NaNi4Sb2 in R-3m, rhombohedral by r²SCAN -> formation energy -0.21 eV per atom
CsTaWO6 in Imma, orthorhombic by HSE -> computed least direct gap 4.33 eV
BeB2C2 in Imm2, orthorhombic by r²SCAN -> density 2.31 g/cm³, cohesive energy 6.39 eV/atom
BaSr2Mn3O9 in P4/mmm, tetragonal by r2SCAN+U -> density 6.10 g/cm³
K3Ag2AuBi2 in C2/m by r2SCAN+rVV10 -> shear modulus 12 GPa, Young's modulus 31 GPa
Li2AgAsSe4 in I-42m, tetragonal by GGA-PBEsol -> density 4.54 g/cm³
PaOF3 in Cmcm, orthorhombic by HSE -> computed band gap 5.08 eV
LaLuO3 in R3c by PBEsol, harmonic -> lowest optical phonon at Γ (negative if imaginary) by PBEsol 113 cm⁻¹, highest phonon at Γ without the LO shift by PBEsol 622 cm⁻¹, lowest phonon among the waves that double the cell (negative if imaginary) by PBEsol 61 cm⁻¹, most imaginary phonon (negative, or 0 if there is none) by PBEsol 0 cm⁻¹, top of the phonon spectrum by PBEsol 622 cm⁻¹, mean phonon frequency by PBEsol 274 cm⁻¹